Calculated properties

We ran rev-vdW-DF2 on the elementary step SiI$_{2}$OCH(CH$_{3}$)$_{2}$* → SiIOCH(CH$_{3}$)$_{2}$* + I* at the Si/Ti-terminated (0001) surface of Ti$_{5}$Si$_{3}$ (remark: this method missed its lab check; the program warned about an electronic state; the barrier may be far too high, as the path may not begin at the reactant's lowest pose) and found that its activation barrier from the adsorbed reactant is 0.58 eV.
We ran RPBE//rev-vdW-DF2 on CH$_{3}$OH* → CH$_{3}$O* + H* on Ru(0001) at a p-cymene precoverage of 0.6 nm⁻² (1.59 nm² cell, cymene: p-cymene) and found that its activation barrier from the adsorbed reactant is 0.76 eV and its reverse activation barrier from the separately adsorbed products is 1.17 eV.
When titanium-site nickel (Ni$_\text{Ti}$) in anatase titanium dioxide (I4$_{1}$/amd) (spin magnetic moments of 1 and 2 μB in charge states -1 and -2, respectively) is calculated with DFT-r2SCAN (remark: the carrier changes its orbital on the way; the host also self-traps holes; from an extrapolated curve; such barriers missed their lab check, and real ones can be far lower), the classical capture barrier from the configuration-coordinate curves (hole capture at charge -2) is 0.01 eV.
We ran HSE06//r²SCAN+rVV10 on a lone W adatom on an octahedrally coordinated (1T) PtS$_{2}$ monolayer (remark: the same calculation in r2SCAN+rVV10 missed its lab check on barriers; the adatom is metastable, as it's lower once it enters or rearranges the surface; it may sink or react before it hops; assumes that the spin changes freely along the path) and found that its hopping diffusion barrier in the easiest direction is 0.803 eV.
We ran DFT (LDA) on Pca2₁ HfO$_{2}$ with 6.25% Sc on cation sites, compensated by vacancies on 1.56% of O sites (-3% biaxially strained (111) film, disorder represented by a single Hf$_{30}$Sc$_{2}$O$_{63}$ SQS, concerted polarization flip, polar and spacer layers exchanging roles) (remark: not checked against measurements) and found that its switching barrier is 51.8 meV per formula unit, its energy of the reversed state relative to the start, with the dopants left in place is 19.8 meV per formula unit and its spontaneous polarization (half the charge switched along c) is 59.2 μC/cm².
When interstitial B in alpha-quartz SiO2 (P3221) (net spin 1 μB at charge +2 and 0 μB at charge +1, in a metastable form at charge +2) is calculated with DD-r²SCAN (remark: one charge is never the lowest (negative U); such barriers missed their lab check, and real ones can be far lower), the classical capture barrier from the configuration-coordinate curves (hole capture at charge +1) is 0.11 eV and the Marcus capture barrier (hole capture at charge +1) is 0.03 eV.
We ran TASK on r²SCAN+rVV10 geometries on an MFM capacitor at V = 0 (film: Pca21 Hf$_{0.5}$Zr$_{0.5}$O$_{2}$ (001), both electrodes: TiN (111) with Ti termination) (8-cation-layer single-domain film, chemically ordered alloy, rock-salt TiN electrodes strained to match it, abrupt interfaces, polarization relative to cubic fluorite, O-enriched top interface (1/2 atom added per outermost cation), polarized toward the top electrode) (remark: not checked against measurements; electrons in the film probably pin an interface's barrier; the reference film became distorted at an interface) and found that its shift of the top interface's electron barrier from the stoichiometric interface's is 0.04 eV.
We ran r²SCAN+rVV10 on antipolar orthorhombic (Pbca) Hf0.5Zr0.5O2 with uncompensated vacancies on 1.56% of the O sites (clamped to the polar phase's (001) plane at 0% biaxial strain, in its own lowest orientation, one quasi-random Hf16Zr16O63 cell) and found that its effective coordination number of Hf is 6.9, its mean bond length of Hf is 2.135 Å, its effective coordination number of Zr is 6.6, its mean bond length of Zr is 2.144 Å, its effective coordination number of O is 3.4 and its mean bond length of O is 2.138 Å.
When an ordered monolayer of the phosphonic acid C6H7O3P (R-PO(OH)2 → RPO3* + H2, R = phenyl) on unmodified iridium (111) (molecules packed at 5.24 per nm², 2 to a cell) is calculated with r²SCAN+rVV10 on rev-vdW-DF2 geometries (remark: not checked against measurements; a thicker slab probably binds a little more strongly), the reaction energy per molecule (from the uncoated surface and the gas, negative if favourable) is -1.62 eV.
When a nonpolar o-phase (Pbcn) HfO$_{2}$ (100) film with 4 layers of metal ions and vacuum on both sides (4.9 x 5.7 x 5.2 Å reference cell for hkl, uncovered surfaces) is calculated with HSE06 on r²SCAN+rVV10 geometries (remark: not checked against measurements; it may have no barrier to the lower form; only metastable), the surface energy (mean of both faces) is 1.9 J/m², the energy relative to the bulk monoclinic (P21/c) phase is 963.9 meV per cation and the magnitude of the difference between its faces' vacuum levels is 0.00 eV.
We ran DFT-HSE06 on gallium-site bismuth (Bi$_\text{Ga}$) in luzonite Ga$_{3}$AlAs$_{4}$ (alloy with ordered site occupancies) and found that its zero phonon line (hole capture at charge 0) is 0.85 eV, its relaxation energy (hole capture at charge 0) is 0.11 eV, its mean phonon energy (hole capture at charge 0) is 28 meV, its lower bound on the Huang Rhys factor (hole capture at charge 0) is 4.0, its classical barrier to nonradiative capture (hole capture at charge 0) is 1.19 eV and its emission peak if radiative (hole capture at charge 0) is 0.73 eV.
When interstitial tin (Sn$_\text{i}$) diffusion in Ni$_{2}$Si (dinickel silicide) (Pnma) (lattice constants ordered as b < a < c) is calculated with PBEsol on r²SCAN geometries (remark: not checked against measurements; the whole cell distorts, so it may depend on the cell's size), the migration barrier (along [010]) is 2.09 eV, the migration barrier (within the (001) plane) is 2.16 eV, the migration barrier (in all three dimensions) is 2.40 eV and the solution energy at the highest saddle (against bulk Sn) is 7.16 eV.
We ran RPBE//rev-vdW-DF2 on the reaction CH2CHCHC* → CHCHCHC* + H* on Rh(100) and found that its activation barrier from the adsorbed reactant is 0.41 eV.
When a 4-atom Mg cluster on bare GaN(10-10) (unreacted with the surface) is calculated with rev-vdW-DF2 (remark: the same calculation in r2SCAN+rVV10 missed its lab check), the energy of the heaped or upright form less the flat-lying form is 0.35 eV.
We ran r²SCAN with HSE06 band edges on interstitial Ti in MgZn7Se8 (F-43m) (an ordered alloy, in the growth that favours it most, with chemical potentials relative to the elements of -0.95 eV for Ti) (remark: a lower state may be missing; an unsure finite-size correction; not checked against measurements) and found that its formation energy with Fermi level at valence band top (charge +4) is -1.24 eV and its formation energy with Fermi level at valence band top (charge +3) is -1.00 eV.
When indium-site zirconium (Zr$_\text{In}$) in InAl$_{3}$P$_{4}$ (P$\bar{4}$3m) (alloy with ordered site occupancies) is calculated with DFT-HSE06, the distance from the Zr atom to its nearest neighbour, P (charge +1) is 2.52 Å, the displacement of the Zr atom from the lattice site (charge +1) is 0.02 Å, the distance from the Zr atom to its nearest neighbour, P (charge 0) is 2.53 Å and the displacement of the Zr atom from the lattice site (charge 0) is 0.01 Å.
When Co (cobalt) (P6$_{3}$/mmc) (under uniaxial tension along [2$\bar{1}$$\bar{1}$3], all other stress components relaxed) is calculated with DFT-PBEsol (remark: past the first instability in PBEsol), the distance between the Co-Co neighbours that the load stretches most (at 8.8% tensile strain) is 2.648 Å, the distance between the Co-Co neighbours that the load stretches most (at 10% tensile strain) is 2.682 Å, the distance between the Co-Co neighbours that the load stretches most (at 10.6% tensile strain) is 2.701 Å, the distance between the Co-Co neighbours that the load stretches most (at 11.2% tensile strain) is 2.720 Å, the distance between the Co-Co neighbours that the load stretches most (at 11.9% tensile strain) is 2.740 Å and the distance between the Co-Co neighbours that the load stretches most (at 12.5% tensile strain) is 2.763 Å.
When titanium-site osmium (Os$_\text{Ti}$) in tetragonal STO (I4/mcm) (charge +2, spin 1, about C1 symmetry, nucleus: Os with 6 O at 1.87 to 1.96 Å, part of the defect and with the most spin) is calculated with r²SCAN on HSE06 geometries (remark: transition-metal guests' couplings missed their lab check; some of the distortion may be the host's own; the orbital term is left out, and may be large; the isotropic part lacks core polarization; in a test radical the isotropic part was over 25% off the all-electron value), the axial ¹⁸⁹Os hyperfine coupling b (A∥ = a + 2b) is 33.3 MHz.
When carbon-site indium (In$_\text{C}$) in TaC (tantalum carbide) (Fm$\bar{3}$m) is calculated with optB86b-vdW on r²SCAN geometries (remark: not checked against measurements), the solution energy (against bulk In and diamond) is 8.22 eV.
When the formation of [TiO(C$_{3}$H$_{4}$O$_{3}$)(OH)$_{2}$]²⁻ and 2 H$_{2}$O from [TiO(OH)$_{4}$]²⁻ and C$_{3}$H$_{6}$O$_{3}$ in aqueous solution (ligand, in any protonation state: L-lactate) is calculated with DLPNO-CCSD(T)/CBS//B3LYP-D4 plus ωB97M-V/SMD solvation with no outer waters (remark: not checked against measurements, and ωB97M-V/SMD's mean absolute error on binding constants is 9.3 log units), the log10 of the equilibrium constant at 25 °C is 16.1.
We ran RPBE//rev-vdW-DF2 on the reaction HfBr4* + Si* → HfBr3* + SiBr* on Si-terminated HfSi(210) (axes b < c < a) and found that its activation barrier from the separately adsorbed reactants is 1.34 eV.
We ran HISS on substitutional gold (Au$_\text{C}$) in C (carbon) (Fd$\bar{3}$m) (spin magnetic moments of 2 and 1 μB in charge states -1 and -2, respectively) (remark: such values missed their lab check) and found that its emission width at 0 K (electron capture at charge -1) is 0.16 eV and its emission width at 0 K (hole capture at charge -2) is 0.17 eV.
We ran r²SCAN+rVV10 on the band of the antisymmetric La-O stretch of O bonded to Hf and three La (mixed with the Hf-O stretch of OH bonded to Hf and two La; skeletal bend at La bonded to eight O; one mode per cell) at the reacting site after the step O-H* + HfCl4 → O-HfCl3* + HCl on hydroxylated hexagonal La$_{2}$O$_{3}$(0001) with 10.0 × 10¹⁴ OH per cm² (simulation cell of 1.2 nm²) (remark: not checked against measurements; one of several forms of this termination; the product may have lower forms) and found that its infrared intensity (per cell, field normal to the surface) is 0.1 km/mol.
When the chromium interstitial (Cr$_\text{i}$) in wurtzite beryllium oxide is calculated with DFT-HSE06 (remark: the guest may have taken a host atom's site), the distance from the Cr atom to its nearest neighbour, O (charge -1) is 1.93 Å and the distance from the Cr atom to its nearest neighbour, O (charge -2) is 1.88 Å.
When the reaction Al(CH3)3F* → Al(CH3)3* + F* on Al-terminated Al3Ta(110) precovered with 8.6 C per nm² (1.4 nm² cell) is calculated with RPBE//rev-vdW-DF2 (remark: the layer has a lower arrangement that the search missed; the surface itself rearranges; counts from the reactant's rearranged layer; may include a further rebuilding of the surface; the clean surface's value is doubtful; further bonds break past the saddle), the energy of the transition state less that on the clean surface, both relative to the gas is -0.65 eV.
When a Cl atom (in C10H10ClHf; bonded to Hf; accepting an H bond from O) of reacted HfCp2Cl2 (split into C10H10ClHf (on O) and Cl (on Zr)) on hydroxylated monoclinic ZrO2(-111), with 4.5 bridging OH per nm² (coverage 0.75 per nm²) is calculated with HSE06 ΔSCF on r²SCAN+rVV10 geometries (remark: its lab check passed, but had no case like this; other products may be lower), the core-level Cl 2p3/2 binding energy (from the vacuum level of the adsorbate-free surface, calibrated to one measured line) is 203.73 eV.
We ran HSE06 ΔSCF on r²SCAN+rVV10 geometries on a surface In atom (bonded to 5 O; 1.5 Å below the adsorbate-free surface's top heavy atom) beside the adsorbed product of the step O-H* + GaMe3 → O-GaMe2* + CH4 on bixbyite-phase In$_{2}$O$_{3}$(111) after hydroxylation, with 3.4 OH/nm² in bridging positions (coverage = 0.56/nm2) (remark: its lab check passed, but had no case like this; its calibration, in a metal, may not carry over; the product may have lower forms) and found that its core-level In 3d5/2 binding energy (from the vacuum level of the adsorbate-free surface, calibrated to one measured line) is 448.81 eV.
We ran r²SCAN on r²SCAN+rVV10 geometries on the reaction Si-O + H2S → Si-SH + H-O of one molecule with one Si-O bond in SiOCN (amorphous, 11 at% H, model formula Si$_{40}$O$_{40}$N$_{18}$C$_{10}$H$_{14}$) (one bond selected for low E$_{TS}$, r = 1.63 Å, CN(attacked Si) = 4 O, CN(leaving O) = 2 Si, θ(Si–O–Si) = 156°) (remark: not checked against measurements; the glass is a bond-switching model) and found that its energy of the molecule beside the bond before it reacts (relative to the free gas and the empty glass) is -0.25 eV.
We ran ωB97M-V/C-PCM//B3LYP-D4 on the aqueous-phase water attack that cleaves the Si-C bond of a low-k carbon-doped oxide model (the Si(OH)$_{3}$-CH$_{3}$ cluster) (direct mechanism in pure water, no adduct, 4 extra explicit H2O) (remark: this method missed its lab check) and found that its Gibbs energy barrier at 25 °C (largest rise from the reactants or any minimum reached first) is 213.4 kJ/mol and its log10 of the Eyring rate per bond in s⁻¹ (25 °C, in pure water) is -24.6.
We ran DFT-r2SCAN on interstitial O next to interstitial O in beta-Si3N4 (P63/m) (net spin 0 μB at charge 0 and 1 μB at charge -1, in a metastable form at charge 0) (remark: such energies were too low in their lab check) and found that its vertical emission energy if radiative (electron capture at charge 0) is 2.86 eV and its vertical photoionization energy (hole release from charge 0) is 2.13 eV.
When WOF$_{4}$(a) → WOF$_{3}$(a) + F(a) on Si-terminated t-WSi$_{2}$(112) predosed to a coverage of 12.1 O atoms/nm² (A = 1.24 nm²) is calculated with rev-vdW-DF2 (remark: this method missed its lab check on clean surfaces' barriers; the surface itself rearranges; the layer rearranges into a higher form than its reference, and a lower one may exist; the barrier may be too high, as the path starts above the reactants' lowest state; may include a further rebuilding of the surface; DFT didn't follow the whole path; an earlier saddle may be higher), the reverse activation barrier from the separately adsorbed products is 1.73 eV.
We ran DFT-r2SCAN on an O-vacancy–2F complex near the interface of an orthorhombic HfO$_{2}$(100) layer on amorphous SiO$_{2}$ (d = 0.7 Å from interface 1, in the o-HfO$_{2}$ region) (remark: one site in one model; a lower state of another sort isn't counted; includes a wider rearrangement of the stack; not checked against measurements) and found that its binding energy (positive if bound) relative to 2 separate atoms of interstitial F 4.6 Å into the orthorhombic HfO2 (Fermi level at the VBM of orthorhombic HfO2) is 5.68 eV and its binding energy (positive if bound) relative to 2 separate atoms of interstitial F 4.6 Å into the orthorhombic HfO2 (Fermi level at mid-gap of orthorhombic HfO2) is 3.88 eV.